Calculated properties

Q: What does r²SCAN+rVV10 give for the reaction Ge-Ge + H2 → Ge-H + H-Ge of one molecule with one Ge-Ge bond in GeSe glass (at one 2.65 Å bond picked for a low transition state, with the attacked Ge bonded to 2 Se and 2 Ge, and the leaving Ge to 2 Se and 2 Ge at angles of 92°, 114° and 116° to the bond, at the transition state) (remark: a learned potential made the glass)?
A: The QTAIM charge of the attacked Ge center is 0.51 e, the partial charge (Bader) on the leaving Ge is 0.68 e, the Bader charge of the molecule's attacking hydrogen is 0.03 e and the net atomic charge of the transferred H from Bader analysis is -0.11 e.